compound  space group  theory  density of states effective mass for electrons [m_0]  effective density of states in the conduction band at 300 K [cm^-3]  gap to the next-higher conduction band [eV]  effective mass (holes) [m_0]  valence band DOS mass [m_0]  effective density of states for holes at T = 300 K [cm^-3]
ZrGa2Ba3O8  P-3m1  r2SCAN meta-GGA  0.73  1.6e+19  0.04  5.2  7.3  5e+20